{"compound": "KBeMnS3", "space_group": "Cmcm", "method": "r²SCAN", "computed least direct gap [eV]": 0.47}
{"compound": "Ca6PtO8", "space_group": "Fm-3m", "method": "r²SCAN", "field gradient Vzz (Ca) [×10²¹ V/m²]": 2.97, "field gradient's asymmetry (Ca)": 0.52, "quadrupole coupling size (Ca) [MHz]": 2.93, "highest NQR line (Ca) [MHz]": 0.611, "field gradient Vzz (Pt) [×10²¹ V/m²]": 0.00}
{"compound": "Tl3Tb2HoSe6", "space_group": "C2/m", "method": "r²SCAN+rVV10", "remark": "4f levels left out", "energy above hull [meV/atom]": 0.0, "density [g/cm³]": 7.63, "formation energy with spin-orbit coupling [eV/atom]": -1.573}
{"compound": "HfTiMoCu", "space_group": "P4mm", "method": "r²SCAN", "bulk modulus [GPa]": 147}
{"compound": "BaSrMgTeO6", "space_group": "F-43m", "method": "HSE", "computed band gap [eV]": 4.18}
{"compound": "LiLuPtPb", "space_group": "F-43m", "method": "r²SCAN", "states at Fermi level with spin-orbit coupling [per eV per atom]": 0.005}
{"compound": "Sc3Mg2Co", "space_group": "Cmmm", "method": "r²SCAN", "electrons per atom (filled shells, Sc 3d)": 1.9, "band centre from the Fermi level (filled shells, Sc 3d) [eV]": -1.50, "electrons per atom (filled shells, Co 3d)": 8.0, "band centre from the Fermi level (filled shells, Co 3d) [eV]": -2.15}
{"compound": "Zr2CoPTe", "space_group": "P63/mmc", "method": "r²SCAN", "volume [Å³ per atom]": 18.7}
{"compound": "Ti3Ni2Si4", "space_group": "C2/m", "method": "r²SCAN", "plasma frequency [eV]": 2.53, "rms Fermi velocity [×10⁵ m/s]": 2.78, "resistivity times mean free path [×10⁻¹⁶ Ω m²]": 22.9, "lowest plasma frequency [eV]": 2.13, "highest plasma frequency [eV]": 3.17, "resistivity times mean free path along best axis [×10⁻¹⁶ Ω m²]": 14.8}
{"compound": "PbTcO4I", "space_group": "C2/m", "method": "HSE", "computed least direct gap [eV]": 1.94, "computed band gap with spin-orbit coupling [eV]": 1.76, "computed least direct gap with spin-orbit coupling [eV]": 1.81}
{"compound": "Sr2PtP", "space_group": "P21/m", "method": "r²SCAN+rVV10", "absorption of a small sphere in water (400 to 700 nm) [μm²/μm³]": 17, "absorption of a small sphere in water (700 to 1350 nm) [μm²/μm³]": 4.9}
{"compound": "Ba3GaAlGe2", "space_group": "Imm2", "method": "r²SCAN", "volume [Å³ per atom]": 31.6}
{"compound": "CsCl-type GdZn", "system": "155Gd Mössbauer spectrum", "method": "r²SCAN", "isomer shift against a source in SmPd3 (Gd) [mm/s]": 0.26, "quadrupole coupling (Gd) [mm/s]": 0.00}
{"compound": "Hf2Pd2Cu2InGa", "space_group": "P-4m2", "method": "r²SCAN", "mean Bader basin volume (Hf) [Å³]": 13.6, "mean Bader basin volume (Pd) [Å³]": 19.6, "mean Bader basin volume (Cu) [Å³]": 14.8, "mean Bader basin volume (In) [Å³]": 17.9, "mean Bader basin volume (Ga) [Å³]": 14.9}
{"compound": "HfZr2NbZn8", "space_group": "R3m", "method": "r²SCAN", "net magnetic moment [μB per atom]": 0.00}
{"compound": "BaSrCu2Sn4", "space_group": "Amm2", "method": "r²SCAN", "colour CIELAB (L*)": 75, "colour CIELAB (a*)": -1, "colour CIELAB (b*)": 4, "colour CIELAB (C*)": 4}
{"compound": "Sc5RhZn4", "space_group": "P4/mmm", "method": "r²SCAN", "formation energy [eV per atom]": -0.54}
{"compound": "RbK2NpCl6", "space_group": "P21/c", "method": "r²SCAN+U", "field gradient Vzz (Rb) [×10²¹ V/m²]": -1.97, "field gradient's asymmetry (Rb)": 0.35, "quadrupole coupling size (Rb) [MHz]": 6.36, "highest NQR line (Rb) [MHz]": 3.25, "field gradient Vzz (K) [×10²¹ V/m²]": 1.27, "field gradient's asymmetry (K)": 0.84}
{"compound": "Nb3WMo", "space_group": "C2/m", "method": "r²SCAN", "computed band gap with spin-orbit coupling [eV]": 0.00}
{"compound": "La3AtO7", "space_group": "Cmcm", "method": "r²SCAN", "mean electron effective mass [electron masses]": 1.70}
{"compound": "SrPd3Sn2", "space_group": "P6/mmm", "method": "r²SCAN", "mean Bader charge (Sr) [e]": 1.44, "mean Bader charge (Pd) [e]": -0.67, "mean Bader charge (Sn) [e]": 0.28}
{"compound": "Ta2Pt9Cu", "space_group": "P4/mmm", "method": "r²SCAN", "mean Bader charge (Ta) [e]": 1.87, "mean Bader charge (Pt) [e]": -0.46, "mean Bader charge (Cu) [e]": 0.41}
{"compound": "Mn3CrSn2(PO4)6", "space_group": "P1", "method": "r²SCAN+U", "volume [Å³ per atom]": 12.3}
{"compound": "BaSrCa2Ni", "space_group": "P4/mmm", "method": "r²SCAN", "permittivity at 633 nm (ε1)": -5.9, "permittivity at 633 nm (ε2)": 11}